DFT results

* C2/c clinoferrosilite (FeSiO3), (010) facet, FeO2 termination above Fe: r2SCAN+U moment within spheres of topmost atoms (Fe) 3.19 μB
* FeAl2F9 in P-3m1, no. 164, (0001) facet, a half layer of F termination above Al: r2SCAN+U moment within spheres of topmost atoms (Fe) 4.02 μB
* K2TiF5 in Pnma, (101) surface, ending in 2 K over KF2: r2SCAN+U moment within spheres of topmost atoms (Ti) 0.70 μB
* Co2C in Pnnm, no. 58, (110) facet, Co termination above Co and 2 C: r²SCAN moment within spheres of topmost atoms (Co) 1.54 μB
* SrCrP2O7 in P21/c, (100) surface, ending in Sr over O: r2SCAN+U moment within spheres of topmost atoms (Cr) 3.03 μB
* Ba5Fe4S11 in Pmn21, (100) surface, ending in S over Ba and BaS: r2SCAN+rVV10 moment within spheres of topmost atoms (Fe) 3.39 μB
* GdPS in Pnma, (001) surface, ending in S over S and Gd: r²SCAN moment within spheres of topmost atoms (Gd) 6.98 μB
* TiMoN2 in P4/mmm, no. 123, (100) facet, a half layer of MoN termination above TiN: r²SCAN moment within spheres of topmost atoms (Mo) 0.00 μB
* Gd3CoNi in C2/m, (100) surface, ending in Ni over Gd: r²SCAN moment within spheres of topmost atoms (Gd) 7.29 μB, moment within spheres of topmost atoms (Co) 1.43 μB
* FePt2Zn in P4/mmm, no. 123, (100) facet, a half layer of FeZn termination above 2 Pt: r²SCAN moment within spheres of topmost atoms (Fe) 3.32 μB
* CaCr2P2 in I4/mmm, no. 139, (101) facet, P termination above Cr: r²SCAN moment within spheres of topmost atoms (Cr) 3.05 μB
* D023 MnPd3, (114) facet, MnPd3 termination above MnPd3: r²SCAN moment within spheres of topmost atoms (Mn) 4.30 μB
* Ti2CrRh in P4/mmm, no. 123, (110) facet, Ti2CrRh termination above Ti2CrRh: r²SCAN moment within spheres of topmost atoms (Ti) 0.17 μB, moment within spheres of topmost atoms (Cr) 3.10 μB
* LaCo2AsN in Cmcm, no. 63, (100) facet, LaCo2AsN termination above LaCo2AsN: r²SCAN moment within spheres of topmost atoms (Co) 1.36 μB
* Mo4CrSi3 in I4/mcm, no. 140, (100) facet, Mo termination above Si: r²SCAN moment within spheres of topmost atoms (Cr) 2.06 μB
* CsGdS2 in R-3m, no. 166, (0001) facet, a half layer of Cs termination above S: r2SCAN+rVV10 moment within spheres of topmost atoms (Gd) 6.96 μB